First-principles data

At the r²SCAN level, GaV (Cmcm) (-1.5% equibiaxial strain in (001)) shows a lowest ω_opt(Γ) (< 0 if imaginary) of 38.88 cm⁻¹. At the BEEF-vdW level, CoFe2Ga (F-43m) shows a lowest ω_opt(Γ) (< 0 if imaginary) of 203.5 cm⁻¹.